Computed values

When Mo/Mo(110) (1.12 nm² cell) is calculated with RPBE//rev-vdW-DF2 (remark: not checked against measurements; lies above a mixture of thinner and denser layers in rev-vdW-DF2), the average formation energy per adsorbate at a coverage of 3.6 nm⁻², relative to bulk Mo is 0.61 eV, the average formation energy per adsorbate at a coverage of 5.3 nm⁻², relative to bulk Mo is 0.56 eV, the average formation energy per adsorbate at a coverage of 7.1 nm⁻², relative to bulk Mo is 0.40 eV, the average formation energy per adsorbate at a coverage of 8.9 nm⁻², relative to bulk Mo is 0.37 eV, the average formation energy per adsorbate at a coverage of 10.7 nm⁻², relative to bulk Mo is 0.24 eV and the average formation energy per adsorbate at a coverage of 12.5 nm⁻², relative to bulk Mo is 0.16 eV.
We ran optB88-vdW//rev-vdW-DF2 on an adlayer of N(CH3)2 on Si-terminated Mo3Si(110) (1.35 nm² cell) (remark: not checked against measurements; a forced packing, past saturation) and found that its coverage-dependent average formation energy per adsorbate, θ = 6.7 nm⁻², relative to CH4, NH3 and H2 in the gas phase is 1.89 eV and its coverage-dependent average formation energy per adsorbate, θ = 7.4 nm⁻², relative to CH4, NH3 and H2 in the gas phase is 2.26 eV.